Relaxed structures from a DFT study of the aqueous cleavage of the Si-N bond of SiCl(OH)2-NHSiH3 (a cluster model of nitride with leftover Cl) by acid hydrolysis with H3O⁺; 3 further explicit waters

They can include metastable forms and fragments. Learned potentials proposed many of the starting structures.

The reactants' complex (1 Cl, 15 H, 1 N, 6 O and 2 Si atoms, charge +1, singlet), relaxed in B3LYP-D4 in a continuum of water:
25
pbc="F F F"
O -0.245 2.272 1.218
Si 1.059 1.744 0.446
O 1.8 0.445 1.022
Cl 2.395 3.272 0.249
N 0.556 1.316 -1.258
Si 1.71 0.331 -2.307
O -0.432 -2.687 -0.364
O -1.699 -0.278 -0.913
O -1.868 0.267 1.789
O 0.265 -1.461 1.926
H -0.933 1.6 1.508
H 1.265 -0.324 1.405
H 0.275 2.172 -1.761
H 3.029 0.977 -2.187
H 1.156 0.411 -3.671
H 1.68 -1.031 -1.752
H -1.069 -3.411 -0.273
H -0.346 0.757 -1.178
H -0.958 -1.917 -0.681
H -2.025 -0.081 -0.005
H -2.452 -0.146 -1.51
H -2.569 0.295 2.458
H -1.232 -0.435 2.065
H 0.593 -2.045 2.628
H 0.044 -2.041 1.146
